{"formula": "Ba2BiInS5", "sg": "Cmc2_1", "expt.": "band gap = 1.55 eV", "xc": "DD-r2SCANH+SOC", "calculated band gap Eg [eV]": 2.5}
{"formula": "Ce2CoFe3P4", "sg": "C222", "xc": "optB86b-vdW", "remark": "doubtful", "density of states N(E) averaged over approximately EF ± 0.4 eV [states/eV per atom]": 1.743}
{"formula": "ordered Ta2.5Nb0.5Si2", "sg": "P4/m", "xc": "HSE06", "calculated band gap Eg [eV]": 0.0}
{"formula": "Hf2S2Se4Sn", "sg": "P3m1", "case": "-1.5% (0001) biaxial strain", "xc": "optB88-vdW", "cell volume per atom [Å³ per atom]": 24}
{"formula": "SV", "sg": "Cm", "case": "with the lattice vectors of NbS", "xc": "LDA", "density of states N(E) averaged over approximately EF ± 0.2 eV [states/eV per atom]": 1.011, "mean carrier speed at the Fermi energy [10⁵ m/s]": 1.363, "largest single-site spin moment (m_max) [μ_B]": 0.045}
{"formula": "P2RhRuSr", "sg": "I-4m2", "xc": "AM05", "density of states N(E) averaged over approximately EF ± 0.2 eV [states/eV per atom]": 0.359}
{"formula": "CuGaRhTi", "sg": "F-43m", "case": "+2.4% biaxial (111) strain at constant perpendicular cell length", "xc": "HSE06", "density of states N(E) averaged over approximately EF ± 0.2 eV [states/eV per atom]": 0.630, "mean carrier speed at the Fermi energy [10⁵ m/s]": 3.786, "strain energy [meV per atom]": 18.67, "mean in-plane stress (negative in compression) [GPa]": 8.519}
{"formula": "TaNiSi", "sg": "F-43m", "case": "+1% biaxial strain in the (001) plane", "xc": "WC", "density of states N(E) averaged over approximately EF ± 0.2 eV [states/eV per atom]": 0.749, "mean carrier speed at the Fermi energy [10⁵ m/s]": 3.767}